DFT results

According to SG4, rutile GeO2 in P4_2/mnm, no. 136 (+2% strain along [001], no Poisson relaxation) has a strain-induced change in total energy of 5.580 meV atom⁻¹ and a tension-positive uniaxial stress of 9.872 GPa.

At the PBEsol level, Ga3PAs2 in I-4m2, no. 119 ((001) biaxial strain, ε_∥ = +2.4%, ε_⊥ = 0) shows a strain-induced change in total energy of 11.97 meV atom⁻¹ and a direction-averaged in-plane stress σ_ip (positive for tension) of 3.649 GPa.

According to PET-MAD-S 1.6 (machine-learned potential), Pd9AlIn2 in Immm, no. 71 (+2.4% equibiaxial strain in (001)) has a strain-induced change in total energy of 8.661 meV atom⁻¹ and a direction-averaged in-plane stress σ_ip (positive for tension) of 3.449 GPa.

At the LDA level, Al2B3N5 in R3m (-1.5% biaxial strain in the (0001) plane) shows a strain-induced change in total energy of 7.727 meV atom⁻¹ and a direction-averaged in-plane stress σ_ip (positive for tension) of -10.95 GPa.

At the r2SCAN+D3(BJ) level, GePTe3 in R-3, no. 148 ((0001) biaxial strain, ε_∥ = +3%, ε_⊥ = 0) (remark: doubtful: it relaxed to a cell whose proportions differ from the given one's by over 8%) shows a strain-induced change in total energy of 10.61 meV atom⁻¹ and a direction-averaged in-plane stress σ_ip (positive for tension) of 1.626 GPa.

At the PBEsol level, spinel Ge2SiN4 (+2% equibiaxial strain in (111)) shows a strain-induced change in total energy of 14.75 meV atom⁻¹ and a direction-averaged in-plane stress σ_ip (positive for tension) of 12.09 GPa.

According to PBEsol, MgBi4O8 in P-1, no. 2 ((001) biaxial strain, ε_∥ = +2%, ε_⊥ = 0) has a strain-induced change in total energy of 7.834 meV atom⁻¹ and a direction-averaged in-plane stress σ_ip (positive for tension) of 3.933 GPa.

According to rVV10, PtSSe in R-3m (+5.4% shear strain between [1-100] and [0001]) has a strain-induced change in total energy of 1.268 meV atom⁻¹ and a tangential stress of 0.217 GPa.

According to PBEsol, CsRbNa2Ti2O6 in Amm2, no. 38 (+2.4% [100] uniaxial strain) has a strain-induced change in total energy of 5.227 meV atom⁻¹ and a tension-positive uniaxial stress of 4.586 GPa.

At the BEEF-vdW level, ZnTe in P6_422, no. 181 (-1.2% equibiaxial strain in (11-20)) shows a strain-induced change in total energy of 2.281 meV atom⁻¹ and a direction-averaged in-plane stress σ_ip (positive for tension) of -1.061 GPa.

At the r2SCAN level, K3Sc3Se2STe3 in Cm, no. 8 (+1.6% [100] uniaxial strain) shows a strain-induced change in total energy of 1.423 meV atom⁻¹ and a tension-positive uniaxial stress of 0.994 GPa.

According to PBEsol, InAl3SbAs3 in P3m1, no. 156 (+1.5% equibiaxial strain in (10-10)) has a strain-induced change in total energy of 4.381 meV atom⁻¹ and a direction-averaged in-plane stress σ_ip (positive for tension) of 1.801 GPa.

According to r2SCAN, InTaO4 in Cmmm, no. 65 ((001) biaxial strain, ε_∥ = +4.5%, ε_⊥ = 0) has a strain-induced change in total energy of 56.51 meV atom⁻¹ and a direction-averaged in-plane stress σ_ip (positive for tension) of 14.82 GPa.

According to PBEsol, Ga2InAsSb2 in Imm2, no. 44 (+1.5% [001] uniaxial strain) has a strain-induced change in total energy of 1.102 meV atom⁻¹ and a tension-positive uniaxial stress of 0.837 GPa.

At the TM level, B3 AlP ([110], [001] shear strain component = +1.5%) shows a strain-induced change in total energy of 0.874 meV atom⁻¹ and a tangential stress of 0.924 GPa.

According to PET-OMat-S (machine-learned potential), ordered Si0.5Ge0.25Sn0.25 in Fmm2, no. 42 (+1.5% strain along [001], no Poisson relaxation) has a strain-induced change in total energy of 1.579 meV atom⁻¹ and a tension-positive uniaxial stress of 1.387 GPa.